(110) Rh2CoSe6 surface (#12), 3.6 Å thick | r²SCAN | net spin moment 0.2 μ_B/atom
Pb2RuBiO6 (#14) | r²SCAN (remark: not the ground state) | net spin moment 0.3 μ_B/atom
K2NiO2 (I4/mmm), (110) surface, 11.1 Å film | HISS | net spin moment 0.4 μ_B/atom
VSnSe4 (C2/m), sheet, 1 layer | HSE06+D3(BJ) | net spin moment 0.2 μ_B/atom
NpO2F2 (R-3m) | rVV10 | net spin moment 0.2 μ_B/atom
(100) HfFe4Ge6 surface (#121), 9.1 Å thick | GGA-PBEsol | net spin moment 0.3 μ_B/atom
SrCo2Ga2, (100) thin film, ~10 Å thick, outermost Ga replaced by Al | GGA-PBEsol | net spin moment 0.1 μ_B/atom
(110) Mg3VRh4 surface (#123), 4.3 Å thick | GGA-PBEsol | net spin moment 0.0 μ_B/atom
KRuO4 (I41/a) | GGA-PBEsol | net spin moment 0.2 μ_B/atom
hexagonal close-packed Ni | LDA | net spin moment 0.6 μ_B/atom [experiment: Ni (fcc, Fm-3m): saturation moment per atom = 0.61 μB (298 K)]
(110) MnCu2Al Heusler alloy surface (#225), 6.2 Å thick | GGA-PBEsol | net spin moment 0.9 μ_B/atom
MnPd4Cu4, (110) film, about 11 Å thick (on the ordered crystal's own axes), with Zn for the outermost Cu | r²SCAN | net spin moment 0.5 μ_B/atom
(100) Ruddlesden–Popper NaPrTiO4 surface, 3.7 Å thick | HSE | net spin moment 0.3 μ_B/atom
CdNiF4, (010) thin film, film thickness ca. 10 Å, Miller indices {110} in the underlying tetragonal lattice, Cl substitution at the outermost F positions | r²SCAN | net spin moment 0.3 μ_B/atom
(100) TiCo3 surface (#139), 5.3 Å thick | WC (remark: doubtful) | net spin moment 0.7 μ_B/atom
YZrCo2 (#123) | GGA-PBEsol | net spin moment 0.2 μ_B/atom
Ba2CuGe2O7 (#113) | HSE | net spin moment 0.1 μ_B/atom
NaOsF6 (#5) | BLYP | net spin moment 0.4 μ_B/atom
(110) CsCl-type NpAs surface, 7.3 Å thick | r²SCAN | net spin moment 2.0 μ_B/atom
(11-20) Co2PdNi surface (#187), 5.1 Å thick | r²SCAN | net spin moment 1.3 μ_B/atom
(010) Fe4Pd3Ni surface (#12), 6.8 Å thick | r2SCAN+rVV10 | net spin moment 1.8 μ_B/atom
Rb2VCl3F (#71) | HISS (remark: not the ground state) | net spin moment 0.4 μ_B/atom
(100) Mn2B surface (#140), 10.0 Å thick | GGA-PBEsol (remark: doubtful) | net spin moment 0.4 μ_B/atom
FeCo2B, (010) thin film, ~10 Å thick, outermost Co replaced by Ni | HSE | net spin moment 1.4 μ_B/atom